First-principles data

When an ordered monolayer of the phosphonic acid C11H26NO3P (R-PO(OH)2 → RPO3H* + ½ H2, R = 11-aminoundecyl) on clean nickel (111) surface (3.85 molecules/nm², 1 per cell) is calculated with rev-vdW-DF2 (remark: this kind of calculation missed its lab check; such tilts were far too large), the cant angle of the chains from the surface normal is 47 deg.

We ran rev-vdW-DF2 on an ordered monolayer of the amine C6H7N (R-NH2 → RNH2*, R = phenyl) on clean aluminum (111) surface (3.63 molecules/nm², 1 per cell) (remark: this kind of calculation missed its lab check; such tilts were far too large) and found that its cant angle of the chains from the surface normal is 48 deg.

We ran rev-vdW-DF2 on an ordered monolayer of the amine C6H7N (R-NH2 → RNH2*, R = phenyl) on bare AlN(10-10) (3.24 molecules per nm², 1 per cell) (remark: this kind of calculation missed its lab check; such tilts were far too large; protons moved, so the layer isn't quite the equation's product) and found that its cant angle of the chains from the surface normal is 59 deg.

When an ordered monolayer of the phosphonic acid C6H7O3P (R-PO(OH)2 → RPO3H* + ½ H2, R = phenyl) on bare WC(0001), ending in W (3.42 molecules/nm², 1 per cell) is calculated with rev-vdW-DF2 (remark: this kind of calculation missed its lab check; such tilts were far too large), the cant angle of the chains from the surface normal is 1 deg.

We ran rev-vdW-DF2 on an ordered monolayer of the thiol C6HF5S (R-SH → RS* + H*, R = pentafluorophenyl, H* on a surface anion) on bare rutile TiO2(110) (2.61 molecules/nm², 1 per cell) (remark: this kind of calculation missed its lab check; sensitive to the slab's thickness; such tilts were far too large) and found that its cant angle of the chains from the surface normal is 49 deg.

When an ordered monolayer of the phosphonic acid C11H26NO3P (R-PO(OH)2 → RPO3H* + ½ H2, R = 11-aminoundecyl) on clean copper (100) surface (3.94 molecules/nm², 1 per cell) is calculated with rev-vdW-DF2 (remark: this kind of calculation missed its lab check; such tilts were far too large), the cant angle of the chains from the surface normal is 48 deg.

When an ordered monolayer of the carboxylic acid C19H38O2 (R-COOH → RCOO* + H*, R = octadecyl, H* on a surface anion) on bare (010) facet of the β polymorph of Ga2O3 (1.46 molecules/nm², 1 per cell) is calculated with rev-vdW-DF2 (remark: this kind of calculation missed its lab check; such tilts were far too large), the cant angle of the chains from the surface normal is 76 deg.

When an ordered monolayer of the sulfonic acid C10H5F17O3S (R-SO3H → RSO3* + ½ H2, R = 1H,1H,2H,2H-perfluorodecyl) on bare Ru(0001) (2.65 molecules per nm², 1 per cell) is calculated with rev-vdW-DF2 (remark: this kind of calculation missed its lab check; such tilts were far too large), the cant angle of the chains from the surface normal is 48 deg.

We ran rev-vdW-DF2 on an ordered monolayer of the phosphonic acid C6H6F9O3P (R-PO(OH)2 → RPO3H* + ½ H2, R = 1H,1H,2H,2H-perfluorohexyl) on unmodified TiN (100) surface (2.8 molecules/nm², 1 per cell) (remark: this kind of calculation missed its lab check; such tilts were far too large) and found that its cant angle of the chains from the surface normal is 54 deg.

When an ordered monolayer of the carboxylic acid C8H8O2 (R-COOH → RCOO* + H*, R = benzyl, H* on a surface anion) on clean monoclinic ZrO2(-111) (2.25 molecules/nm², 1 per cell) is calculated with rev-vdW-DF2 (remark: this kind of calculation missed its lab check; such tilts were far too large), the cant angle of the chains from the surface normal is 90 deg.

We ran rev-vdW-DF2 on an ordered monolayer of the thiol C18H38S (R-SH → RS* + H*, R = octadecyl, H* on a surface anion) on bare α-Al2O3(1-102) (4.11 molecules per nm², 1 per cell) (remark: this kind of calculation missed its lab check; such tilts were far too large) and found that its cant angle of the chains from the surface normal is 47 deg.

We ran rev-vdW-DF2 on an ordered monolayer of the aminosilane C15H33NSi (O-H* + R-SiMe2(NMe2) → O-SiMe2R* + HNMe2, R = undec-10-enyl) on 4H-polytype SiC(0001) with every topmost Si atom bearing one OH (2.44 molecules/nm², 1 per cell) (remark: this kind of calculation missed its lab check; on the hexagonally stacked one of this polytype's two terraces; such tilts were far too large) and found that its cant angle of the chains from the surface normal is 62 deg.

We ran rev-vdW-DF2 on an ordered monolayer of the amine C12H27N (R-NH2 → RNH2*, R = dodecyl) on clean rhodium (111) surface (4.02 molecules/nm², 1 per cell) (remark: this kind of calculation missed its lab check; such tilts were far too large) and found that its cant angle of the chains from the surface normal is 47 deg.

When an ordered monolayer of the phosphonic acid C12H27O3P (R-PO(OH)2 → RPO3H* + H*, R = dodecyl, H* on a surface anion) on unmodified MgO (100) surface (3.79 molecules/nm², 1 per cell) is calculated with rev-vdW-DF2 (remark: this kind of calculation missed its lab check; such tilts were far too large), the cant angle of the chains from the surface normal is 48 deg.

When an ordered monolayer of the phosphonic acid C12H24F3O3P (R-PO(OH)2 → RPO3H* + H*, R = 12,12,12-trifluorododecyl, H* on a surface anion) on bare rutile SnO2(110) (2.33 molecules/nm², 1 per cell) is calculated with rev-vdW-DF2 (remark: this kind of calculation missed its lab check; sensitive to the slab's thickness; such tilts were far too large; protons moved, so the layer isn't quite the equation's product), the cant angle of the chains from the surface normal is 64 deg.